| compound | case | method | remark | log10(sr) at 300 °C, with sr the reactive sticking coefficient without blocking by the layer |
|---|---|---|---|---|
| the reaction O2* → 2 O* on Ru(0001) precovered with 3.1 Me-amd per nm² | 1.59 nm² cell, Me-amd: N,N'-dimethylacetamidinate | harmonic transition-state theory on r²SCAN+rVV10//rev-vdW-DF2 | the same calculation in rev-vdW-DF2 missed its lab check on clean surfaces' barriers; any barrier to entering the layer is left out | 0.0 |